| crystal | space group | system | theory | remark | substitution energy E_sub [eV] |
|---|---|---|---|---|---|
| Ca₃GeS₄ | Pmm2, #25 | P substituting for S (P_S) (next to 2 Ca and 4 Ge), on 1 of 16 sublattice sites | MACE-MPA-0 (machine-learned potential) | - | 1.33 |
| Sr2RuCo3Ge4 | C222 | Pb substituting for Ge (next to 4 Co), 1 in 12 | HSE06 | doubtful: it includes the strain energy of another functional's geometry | 1.33 |
| Sr2AlNbO6 | Fm-3m | As substituting for Nb, 1 in 4 | r2SCAN | - | 6.09 |
| Nb₃Au | Pm3̄n, #223 | Sc substituting for Au (Sc_Au), on 1 of 8 sublattice sites | BEEF-vdW | doubtful: it includes the strain energy of another functional's geometry | 0.65 |
| Nb3In | Pm-3n | Pb substituting for In, 1 in 8 | LDA | - | 0.34 |
| Pd₄Ni₂Ge₂Si | Amm2, #38 | Ir substituting for Pd (Ir_Pd) (site 1 of 3), on 1 of 16 sublattice sites | HSE06 | - | 0.74 |
| ScZrS | P4/nmm, #129 | Sb substituting for Sc (Sb_Sc), on 1 of 8 sublattice sites | r²SCAN+SOC | - | 1.63 |
| SrTa₄O₁₁ | P6₃22, #182 | Ge substituting for O (Ge_O) (site 3 of 3), on 1 of 22 sublattice sites | PBEsol | - | 7.79 |
| In₂GaAl₂As₅ | I4̄m2, #119 | Zn substituting for Al (Zn_Al), on 1 of 6 sublattice sites | PET-OMat-S+D3(BJ) (machine-learned potential) | - | 0.82 |
| rock-salt SnTe | Fm-3m | Ni substituting for Sn, 1 in 16 | PBEsol | - | 1.42 |
| Rb₂KTeH | P4/mmm, #123 | Bi substituting for Te (Bi_Te), on 1 of 8 sublattice sites | HSE06 | - | 2.59 |
| Ga₄Al₂N₃P₃ | P2, #3 | Zn substituting for Al (Zn_Al) (site 1 of 2), on 1 of 8 sublattice sites | WC | doubtful: it includes the strain energy of another functional's geometry | 1.61 |
| NbMoSi₂C₄ | P3m1, #156 | Al substituting for Mo (Al_Mo), on 1 of 4 sublattice sites | r2SCAN | - | -1.46 |
| In₆Te₂Se₃S | P3m1, #156 | Sn substituting for In (Sn_In) (site 6 of 6), on 1 of 18 sublattice sites | N12 | doubtful: it includes the strain energy of another functional's geometry | 0.76 |
| Pd₂AuAl | P4/mmm, #123 | Li substituting for Pd (Li_Pd), on 1 of 16 sublattice sites | r2SCAN | - | 0.29 |
| Pt₈In₂P | Cmmm, #65 | Ag substituting for In (Ag_In), on 1 of 6 sublattice sites | PBEsol | - | 1.91 |
| In₄PAs₂Sb | I4̄2m, #121 | Sn substituting for In (Sn_In), on 1 of 16 sublattice sites | MS-B86bl | doubtful: it includes the strain energy of another functional's geometry | 0.76 |
| alpha-Ti₃C₂Si | - | Zn substituting for Ti (Zn_Ti) (6-fold site), on 1 of 24 sublattice sites | r2SCAN | - | 5.20 |
| Y₂Pt₃Cu | P6₃/mmc, #194 | Ta substituting for Y (Ta_Y), on 1 of 12 sublattice sites | HSE06 | - | 2.90 |
| Cs2Ba3Cu2Sb2S10 | P-1 | P substituting for S (site 1 of 5), 1 in 20 | r2SCAN | - | 1.74 |
| CeH₂P₂O₆ | - | La substituting for Ce (La_Ce) in a sheet, on 1 of 4 sublattice sites | GAM | - | 1.22 |
| Na2CoS2 | Ibam | Sb substituting for S, 1 in 12 | HSE06 | doubtful: it includes the strain energy of another functional's geometry | 3.86 |
| scheelite-type ZrGeO₄ | - | Te substituting for Ge (Te_Ge), on 1 of 4 sublattice sites | PBEsol | - | 3.57 |
| Pt₉CuZn₂ | P4/mmm, #123 | Ga substituting for Zn (Ga_Zn), on 1 of 8 sublattice sites | PET-MAD-S 1.6 (machine-learned potential) | - | -0.32 |